Computed values

Q: What does HSE06 give for Sr3CaCu2O6 in Cm?
A: The calculated E_g is 3.12 eV.